| formula | symmetry | system | functional | remark | harmonic average of the effective mass of holes over crystal directions [m₀] |
|---|---|---|---|---|---|
| hexagonal Y₂O₃ | P3̄m1 | -3.6% uniaxial strain along [1-100], other dimensions held | TM | - | 0.886 |
| BiGaO2S | P4mm | - | PBEsol+D3(BJ) | - | 0.633 |
| BaIn2O4 | R-3m | - | r²SCAN+D4 | doubtful | 2.705 |
| C₅H₅Cl₃Ti | P2₁/m | - | rVV10 | doubtful | 3.971 |
| C₆H₃I₃ | P2₁2₁2₁ | at 6 GPa | mTASK | - | 1.043 |
| RbRhS2 | R3m | - | r²SCAN+rVV10 | - | 1.304 |
| C₆H₁₂N₂PdS₄ | P1̄ | at 1.5 GPa | rev-vdW-DF2 | - | 2.409 |
| C₃FN | P2₁/m | at 3 GPa | LDA | - | 3.112 |
| SrSnO₃ | Imma | -2% biaxial strain in the (100) plane | PBEsol | doubtful | 1.627 |
| NaMnPO5 | P-1 | +4.5% shear strain between [001] and [010] | r2SCAN | doubtful | 1.938 |
| CaAuF5 | P-1 | - | rVV10 | doubtful | 4.552 |
| MgP4O8 | P-1 | - | PBEsol | doubtful | 1.778 |